First-principles data

compound; space group; theory; ΔEf [eV atom⁻¹]
Ce3Sb2N2; C2/m, no. 12; r2SCAN meta-GGA; -1.44